DFT (r2SCAN) run on Ba₂SrMg₂ [Cmmm, No. 65] (remark: elastically unstable) finished: second-order elastic constant C11 = 23.3 GPa, second-order elastic constant C12 = 10.7 GPa, second-order elastic constant C13 = 6.8 GPa, second-order elastic constant C22 = 22.3 GPa, second-order elastic constant C23 = 4.4 GPa, second-order elastic constant C33 = 22.7 GPa
DFT (r2SCAN) run on NiPdRhS₄ [Imma, No. 74] finished: second-order elastic constant C44 = 34.1 GPa, second-order elastic constant C55 = 35.5 GPa, second-order elastic constant C66 = 27.6 GPa
DFT (r2SCAN) run on Co₂Ir [Cm, No. 8] finished: second-order elastic constant C46 = 8.9 GPa
DFT (r2SCAN) run on Nb₆WMo₅ [Immm, No. 71] finished: second-order elastic constant C11 = 326 GPa, second-order elastic constant C12 = 149 GPa, second-order elastic constant C13 = 212 GPa, second-order elastic constant C22 = 393 GPa, second-order elastic constant C23 = 148 GPa, second-order elastic constant C33 = 326 GPa
r²SCAN+rVV10 run on Bi4Te5S [Cm] finished: second-order elastic constant C46 = 9.2 GPa
DFT (r2SCAN) run on La₂NiAu₃ [Pmm2, No. 25] (remark: elastically unstable) finished: second-order elastic constant C44 = -7.4 GPa, second-order elastic constant C55 = 17.2 GPa, second-order elastic constant C66 = 18.8 GPa
DFT (r2SCAN) run on La₂Zn₃Si₆ [Cmcm, No. 63] finished: second-order elastic constant C11 = 167 GPa, second-order elastic constant C12 = 49.5 GPa, second-order elastic constant C13 = 29.4 GPa, second-order elastic constant C22 = 154 GPa, second-order elastic constant C23 = 51.5 GPa, second-order elastic constant C33 = 166 GPa
DFT (r2SCAN) run on La₂Zn₂Sn [Cmmm, No. 65] finished: second-order elastic constant C11 = 113 GPa, second-order elastic constant C12 = 32.1 GPa, second-order elastic constant C13 = 51.5 GPa, second-order elastic constant C22 = 118 GPa, second-order elastic constant C23 = 36.7 GPa, second-order elastic constant C33 = 84.3 GPa
DFT (r2SCAN) run on Hf₂Cd [I4/mmm, No. 139] finished: second-order elastic constant C11 = 196 GPa, second-order elastic constant C12 = 24.2 GPa, second-order elastic constant C13 = 71.9 GPa, second-order elastic constant C33 = 122 GPa, second-order elastic constant C44 = 70.5 GPa, second-order elastic constant C66 = 19.7 GPa
DFT (r2SCAN) run on NaAuF₄ [I4/mcm, No. 140] finished: second-order elastic constant C11 = 56.2 GPa, second-order elastic constant C12 = 31.3 GPa, second-order elastic constant C13 = 26.8 GPa, second-order elastic constant C33 = 73.1 GPa, second-order elastic constant C44 = 22.5 GPa, second-order elastic constant C66 = 26.3 GPa
DFT (r2SCAN) run on ScMgNi2 [P4/mmm] finished: second-order elastic constant C11 = 139 GPa, second-order elastic constant C12 = 89.1 GPa, second-order elastic constant C13 = 82.1 GPa, second-order elastic constant C33 = 136 GPa, second-order elastic constant C44 = 53.0 GPa, second-order elastic constant C66 = 72.1 GPa
r²SCAN+rVV10 run on Ca10Bi4O3 [I4/mmm] finished: second-order elastic constant C11 = 93.3 GPa, second-order elastic constant C12 = 36.4 GPa, second-order elastic constant C13 = 39.2 GPa, second-order elastic constant C33 = 49.6 GPa, second-order elastic constant C44 = 33.5 GPa, second-order elastic constant C66 = 44.1 GPa
DFT (r2SCAN) run on V₂FePtN [P4/mmm, No. 123] finished: second-order elastic constant C11 = 432 GPa, second-order elastic constant C12 = 120 GPa, second-order elastic constant C13 = 110 GPa, second-order elastic constant C33 = 348 GPa, second-order elastic constant C44 = 118 GPa, second-order elastic constant C66 = 115 GPa
r²SCAN+U run on MnSeO₄ [Pnma, No. 62] finished: second-order elastic constant C44 = 33.2 GPa, second-order elastic constant C55 = 28.8 GPa, second-order elastic constant C66 = 37.5 GPa
DFT (r2SCAN) run on In₃Ga₄Sn₂ [P1̄, No. 2] finished: second-order elastic constant C44 = 11.5 GPa, second-order elastic constant C55 = 8.4 GPa, second-order elastic constant C66 = 11.8 GPa, second-order elastic constant C14 = 1.2 GPa, second-order elastic constant C15 = -0.4 GPa, second-order elastic constant C16 = -5.6 GPa
DFT (r2SCAN) run on MgTaNbO₆ [P3̄1c, No. 163] finished: second-order elastic constant C11 = 320 GPa, second-order elastic constant C12 = 150 GPa, second-order elastic constant C13 = 61.8 GPa, second-order elastic constant C33 = 160 GPa, second-order elastic constant C44 = 53.2 GPa, second-order elastic constant C15 = -10.0 GPa